First-principles data

We ran r²SCAN+rVV10 on Na<sub>2</sub>PuZr<sub>2</sub>Te<sub>6</sub> [C2/m, no. 12] and found that its principal EFG component V<sub>zz</sub> at the Na site is 0.10 ×10²¹ V/m², its EFG asymmetry (Na) is 0.73, its Na quadrupolar coupling constant C<sub>Q</sub> (absolute value) is 0.256 MHz, its highest NQR transition frequency for Na is 0.139 MHz, its principal EFG component V<sub>zz</sub> at the Zr site is -2.52 ×10²¹ V/m² and its EFG asymmetry (Zr) is 0.25.
We ran r²SCAN on YZr<sub>3</sub>Al<sub>8</sub> [P3m1, no. 156] and found that its principal EFG component V<sub>zz</sub> at the Y site is -2.60 ×10²¹ V/m² and its EFG asymmetry (Y) is 0.00.
When TaNb<sub>2</sub>Al<sub>2</sub> [P4/mbm, no. 127] is calculated with r²SCAN, the principal EFG component V<sub>zz</sub> at the Ta site is 4.00 ×10²¹ V/m², the EFG asymmetry (Ta) is 0.00, the Ta quadrupolar coupling constant C<sub>Q</sub> (absolute value) is 306 MHz, the highest NQR transition frequency for Ta is 65.7 MHz, the principal EFG component V<sub>zz</sub> at the Nb site is -3.08 ×10²¹ V/m² and the EFG asymmetry (Nb) is 0.95.
When RhPt<sub>7</sub>B<sub>3</sub> [Cm, no. 8] is calculated with r²SCAN, the principal EFG component V<sub>zz</sub> at the Rh site is 4.79 ×10²¹ V/m² and the EFG asymmetry (Rh) is 0.36.
We ran r²SCAN on ScZr2Ir [Immm] and found that its principal EFG component V<sub>zz</sub> at the Sc site is -2.12 ×10²¹ V/m², its EFG asymmetry (Sc) is 0.77, its Sc quadrupolar coupling constant C<sub>Q</sub> (absolute value) is 11.3 MHz, its highest NQR transition frequency for Sc is 2.26 MHz, its principal EFG component V<sub>zz</sub> at the Zr site is 10.0 ×10²¹ V/m² and its EFG asymmetry (Zr) is 0.33.
We ran r²SCAN on Ca2Ag3Zn [Fmmm] and found that its principal EFG component V<sub>zz</sub> at the Zn site is 6.71 ×10²¹ V/m², its EFG asymmetry (Zn) is 0.02, its Zn quadrupolar coupling constant C<sub>Q</sub> (absolute value) is 19.8 MHz and its highest NQR transition frequency for Zn is 5.93 MHz.
We ran r²SCAN+rVV10 on C<sub>20</sub>H<sub>14</sub>F<sub>4</sub>I<sub>2</sub>N<sub>4</sub>O<sub>2</sub> [P-1, no. 2] and found that its principal EFG component V<sub>zz</sub> at the O site is -13.9 ×10²¹ V/m², its EFG asymmetry (O) is 0.37, its O quadrupolar coupling constant C<sub>Q</sub> (absolute value) is 8.62 MHz, its highest NQR transition frequency for O is 2.52 MHz, its principal EFG component V<sub>zz</sub> at the I site is 131 ×10²¹ V/m² and its EFG asymmetry (I) is 0.09.
We ran r²SCAN on CuInSn<sub>2</sub> [R3m, no. 160] and found that its principal EFG component V<sub>zz</sub> at the Cu site is 1.92 ×10²¹ V/m², its EFG asymmetry (Cu) is 0.00, its Cu quadrupolar coupling constant C<sub>Q</sub> (absolute value) is 10.2 MHz, its highest NQR transition frequency for Cu is 5.12 MHz, its principal EFG component V<sub>zz</sub> at the In site is -7.14 ×10²¹ V/m² and its EFG asymmetry (In) is 0.00.
When Mg<sub>30</sub>CoHfO<sub>32</sub> [P4/mmm, no. 123] is calculated with r²SCAN+U, the principal EFG component V<sub>zz</sub> at the Co site is 1.01 ×10²¹ V/m², the EFG asymmetry (Co) is 0.05, the Co quadrupolar coupling constant C<sub>Q</sub> (absolute value) is 10.3 MHz, the highest NQR transition frequency for Co is 2.21 MHz, the principal EFG component V<sub>zz</sub> at the Hf site is -4.44 ×10²¹ V/m² and the EFG asymmetry (Hf) is 0.76.
When C<sub>22</sub>H<sub>26</sub>Br<sub>2</sub>CuN<sub>2</sub>O<sub>4</sub> [P-1, no. 2] is calculated with r²SCAN+rVV10, the principal EFG component V<sub>zz</sub> at the N site is 8.76 ×10²¹ V/m², the EFG asymmetry (N) is 0.64, the N quadrupolar coupling constant C<sub>Q</sub> (absolute value) is 4.33 MHz, the highest NQR transition frequency for N is 3.94 MHz, the principal EFG component V<sub>zz</sub> at the Cu site is -4.52 ×10²¹ V/m² and the EFG asymmetry (Cu) is 0.77.
When ZrTi<sub>2</sub>Ni<sub>4</sub>As<sub>4</sub> [Pm, no. 6] is calculated with r²SCAN, the principal EFG component V<sub>zz</sub> at the Zr site is -5.53 ×10²¹ V/m², the EFG asymmetry (Zr) is 0.95, the Zr quadrupolar coupling constant C<sub>Q</sub> (absolute value) is 23.5 MHz and the highest NQR transition frequency for Zr is 6.28 MHz.
We ran r²SCAN+U on Sr<sub>3</sub>Fe<sub>2</sub>RuO<sub>9</sub> [P4/mmm, no. 123] and found that its principal EFG component V<sub>zz</sub> at the Fe site is -3.25 ×10²¹ V/m², its EFG asymmetry (Fe) is 0.46, its principal EFG component V<sub>zz</sub> at the Ru site is -11.4 ×10²¹ V/m², its EFG asymmetry (Ru) is 0.06, its Ru quadrupolar coupling constant C<sub>Q</sub> (absolute value) is 127 MHz and its highest NQR transition frequency for Ru is 38.0 MHz.
When La<sub>2</sub>Mg<sub>16</sub>Al [R3m, no. 160] is calculated with r²SCAN, the principal EFG component V<sub>zz</sub> at the Al site is -1.47 ×10²¹ V/m², the EFG asymmetry (Al) is 0.00, the Al quadrupolar coupling constant C<sub>Q</sub> (absolute value) is 5.20 MHz and the highest NQR transition frequency for Al is 1.56 MHz.
We ran r²SCAN+rVV10 on ReH<sub>2</sub>Cl<sub>6</sub> [C2/c, no. 15] and found that its principal EFG component V<sub>zz</sub> at the Re site is 8.88 ×10²¹ V/m², its EFG asymmetry (Re) is 0.05, its Re quadrupolar coupling constant C<sub>Q</sub> (absolute value) is 416 MHz, its highest NQR transition frequency for Re is 125 MHz, its principal EFG component V<sub>zz</sub> at the H site is 2.20 ×10²¹ V/m² and its EFG asymmetry (H) is 0.01.
We ran r²SCAN+U on Cd<sub>2</sub>PdNpO<sub>6</sub> [C2/m, no. 12] and found that its principal EFG component V<sub>zz</sub> at the Cd site is -10.7 ×10²¹ V/m² and its EFG asymmetry (Cd) is 0.72.
We ran r²SCAN on Sc2Ni2Bi [P4/mbm] and found that its principal EFG component V<sub>zz</sub> at the Sc site is 3.79 ×10²¹ V/m², its EFG asymmetry (Sc) is 0.75, its Sc quadrupolar coupling constant C<sub>Q</sub> (absolute value) is 20.1 MHz, its highest NQR transition frequency for Sc is 4.06 MHz, its principal EFG component V<sub>zz</sub> at the Ni site is -5.09 ×10²¹ V/m² and its EFG asymmetry (Ni) is 0.58.
When Na<sub>3</sub>Bi<sub>2</sub>MnSe<sub>6</sub> [P-1, no. 2] is calculated with r²SCAN+rVV10, the principal EFG component V<sub>zz</sub> at the Bi site is 6.76 ×10²¹ V/m², the EFG asymmetry (Bi) is 0.25, the Bi quadrupolar coupling constant C<sub>Q</sub> (absolute value) is 69.0 MHz, the highest NQR transition frequency for Bi is 11.4 MHz, the principal EFG component V<sub>zz</sub> at the Mn site is -1.43 ×10²¹ V/m² and the EFG asymmetry (Mn) is 0.14.
We ran r²SCAN on AcMoO<sub>4</sub>Br [C2/m, no. 12] and found that its principal EFG component V<sub>zz</sub> at the Br site is 6.16 ×10²¹ V/m², its EFG asymmetry (Br) is 0.03, its Br quadrupolar coupling constant C<sub>Q</sub> (absolute value) is 46.0 MHz and its highest NQR transition frequency for Br is 23.0 MHz.
We ran r²SCAN on brannerite-type zinc metavanadate [C2/m, no. 12] and found that its principal EFG component V<sub>zz</sub> at the Zn site is -8.20 ×10²¹ V/m², its EFG asymmetry (Zn) is 0.49, its Zn quadrupolar coupling constant C<sub>Q</sub> (absolute value) is 24.2 MHz, its highest NQR transition frequency for Zn is 6.95 MHz, its principal EFG component V<sub>zz</sub> at the V site is 5.19 ×10²¹ V/m² and its EFG asymmetry (V) is 0.43.
When BiPtTeO<sub>6</sub> [P-31c, no. 163] is calculated with r²SCAN, the principal EFG component V<sub>zz</sub> at the O site is -13.4 ×10²¹ V/m², the EFG asymmetry (O) is 0.32, the O quadrupolar coupling constant C<sub>Q</sub> (absolute value) is 8.32 MHz and the highest NQR transition frequency for O is 2.45 MHz.
We ran r²SCAN on CaMg2BiN [P4/mmm] and found that its principal EFG component V<sub>zz</sub> at the Ca site is -6.75 ×10²¹ V/m², its EFG asymmetry (Ca) is 0.00, its Ca quadrupolar coupling constant C<sub>Q</sub> (absolute value) is 6.66 MHz, its highest NQR transition frequency for Ca is 1.43 MHz, its principal EFG component V<sub>zz</sub> at the Mg site is -4.01 ×10²¹ V/m² and its EFG asymmetry (Mg) is 0.10.
When MgCoSn<sub>3</sub> [C2/m, no. 12] is calculated with r²SCAN, the principal EFG component V<sub>zz</sub> at the Mg site is 2.13 ×10²¹ V/m², the EFG asymmetry (Mg) is 0.65, the Mg quadrupolar coupling constant C<sub>Q</sub> (absolute value) is 10.3 MHz, the highest NQR transition frequency for Mg is 2.88 MHz, the principal EFG component V<sub>zz</sub> at the Co site is 1.88 ×10²¹ V/m² and the EFG asymmetry (Co) is 0.36.
When MgAgIn<sub>2</sub> [R-3m, no. 166] is calculated with r²SCAN, the principal EFG component V<sub>zz</sub> at the Mg site is -0.49 ×10²¹ V/m², the EFG asymmetry (Mg) is 0.00, the Mg quadrupolar coupling constant C<sub>Q</sub> (absolute value) is 2.35 MHz, the highest NQR transition frequency for Mg is 0.704 MHz, the principal EFG component V<sub>zz</sub> at the Ag site is -3.45 ×10²¹ V/m² and the EFG asymmetry (Ag) is 0.00.
When Li<sub>2</sub>ZnW<sub>2</sub>O<sub>8</sub> [P-1, no. 2] is calculated with r²SCAN, the principal EFG component V<sub>zz</sub> at the Li site is 0.045 ×10²¹ V/m², the EFG asymmetry (Li) is 0.94, the Li quadrupolar coupling constant C<sub>Q</sub> (absolute value) is 0.044 MHz, the highest NQR transition frequency for Li is 0.025 MHz, the principal EFG component V<sub>zz</sub> at the Zn site is -3.50 ×10²¹ V/m² and the EFG asymmetry (Zn) is 0.68.
When Mg4Rh5Zn [P4/mmm] is calculated with r²SCAN, the principal EFG component V<sub>zz</sub> at the Zn site is -0.23 ×10²¹ V/m², the EFG asymmetry (Zn) is 0.00, the Zn quadrupolar coupling constant C<sub>Q</sub> (absolute value) is 0.686 MHz and the highest NQR transition frequency for Zn is 0.206 MHz.
We ran r²SCAN on Ti4FeRh5 [P4/mmm] and found that its principal EFG component V<sub>zz</sub> at the Fe site is -6.04 ×10²¹ V/m² and its EFG asymmetry (Fe) is 0.00.
We ran r²SCAN on Na<sub>2</sub>AgCuF<sub>8</sub> [P-1, no. 2] and found that its principal EFG component V<sub>zz</sub> at the Na site is 0.38 ×10²¹ V/m², its EFG asymmetry (Na) is 0.21, its Na quadrupolar coupling constant C<sub>Q</sub> (absolute value) is 0.946 MHz, its highest NQR transition frequency for Na is 0.476 MHz, its principal EFG component V<sub>zz</sub> at the Ag site is -21.5 ×10²¹ V/m² and its EFG asymmetry (Ag) is 0.02.
We ran r²SCAN on MgBe<sub>2</sub>Se<sub>3</sub> [Cc, no. 9] and found that its principal EFG component V<sub>zz</sub> at the Mg site is 0.42 ×10²¹ V/m², its EFG asymmetry (Mg) is 0.69, its Mg quadrupolar coupling constant C<sub>Q</sub> (absolute value) is 2.04 MHz and its highest NQR transition frequency for Mg is 0.569 MHz.
We ran r²SCAN on Sr2AuZn7 [P-4m2] and found that its principal EFG component V<sub>zz</sub> at the Sr site is -0.50 ×10²¹ V/m², its EFG asymmetry (Sr) is 0.65, its Sr quadrupolar coupling constant C<sub>Q</sub> (absolute value) is 3.69 MHz and its highest NQR transition frequency for Sr is 0.593 MHz.
We ran r²SCAN+rVV10 on Rb<sub>6</sub>AgI<sub>5</sub> [C2/m, no. 12] and found that its principal EFG component V<sub>zz</sub> at the Ag site is -0.022 ×10²¹ V/m² and its EFG asymmetry (Ag) is 0.69.
When Cs<sub>2</sub>Ac<sub>2</sub>Ti<sub>3</sub>O<sub>10</sub> [I4/mmm, no. 139] is calculated with r²SCAN, the principal EFG component V<sub>zz</sub> at the Cs site is 10.6 ×10²¹ V/m², the EFG asymmetry (Cs) is 0.00, the Cs quadrupolar coupling constant C<sub>Q</sub> (absolute value) is 0.876 MHz, the highest NQR transition frequency for Cs is 0.188 MHz, the principal EFG component V<sub>zz</sub> at the Ac site is 2.15 ×10²¹ V/m² and the EFG asymmetry (Ac) is 0.00.
When Sr<sub>12</sub>Ag<sub>6</sub>Al [Im-3, no. 204] is calculated with r²SCAN, the principal EFG component V<sub>zz</sub> at the Al site is 0.00 ×10²¹ V/m².